First-principles data

## BaPt₆B₃ [P1]
r2SCAN results
reflectance (450 nm): 45 %
reflectance (550 nm): 48 %
reflectance (633 nm): 51 %
reflectance (650 nm): 51 %

## InSnO₂ [R-3m]
r2SCAN results
reflectance (450 nm): 45 %
reflectance (550 nm): 62 %
reflectance (633 nm): 66 %
reflectance (650 nm): 66 %

## Ti₂PdPt [P4/mmm]
r2SCAN results
reflectance (450 nm): 48 %
reflectance (550 nm): 52 %
reflectance (633 nm): 60 %
reflectance (650 nm): 61 %

## ScNi₂B₂ [I4/mmm]
r2SCAN results
reflectance (450 nm): 51 %
reflectance (550 nm): 58 %
reflectance (633 nm): 65 %
reflectance (650 nm): 67 %

## La₈P₃SeS₄ [R-3m]
r2SCAN+rVV10 results
reflectance (450 nm): 25 %
reflectance (550 nm): 15 %
reflectance (633 nm): 6 %
reflectance (650 nm): 5 %

## Ag4Zn4In [I4/mmm]
r2SCAN results
reflectance (450 nm): 73 %
reflectance (550 nm): 75 %
reflectance (633 nm): 80 %
reflectance (650 nm): 81 %

## Nb₄InSiC₂ [P-6m2]
r2SCAN results
reflectance (450 nm): 47 %
reflectance (550 nm): 50 %
reflectance (633 nm): 51 %
reflectance (650 nm): 50 %

## Pt₂Al₃ [P-3m1]
r2SCAN results
reflectance (450 nm): 46 %
reflectance (550 nm): 40 %
reflectance (633 nm): 38 %
reflectance (650 nm): 38 %